Simulation summary

Tl₂ZnNp₃O₁₂ (#2) / r2SCAN+U / net moment 0.1 μB per atom